{"compound": "CoIr5", "space_group": "P-62m", "method": "r2SCAN", "volume [Å3/atom]": 13.8}